DFT results

Formula	Symmetry	System	Theory	Remark	Result
Si₂CN₄	Aea2, orthorhombic	Pd substitutional on C	r²SCAN	a lower state may be missing; the spin is unsure	number of unpaired electrons in the -4 charge state 0.0
C-type Sc₂O₃	-	Ta substitutional on Sc, Wyckoff position 24d, coordinated by 6 O at an average distance of 2.12 Å	r²SCAN	the spin is unsure	number of unpaired electrons in the +2 charge state 0.0; number of unpaired electrons in the +1 charge state 1; number of unpaired electrons in the 0 charge state 0.0; number of unpaired electrons in the -1 charge state 1; number of unpaired electrons in the -3 charge state 1; local magnetic moment on the Ta atom in charge state +1, within its PAW sphere 0.54 μB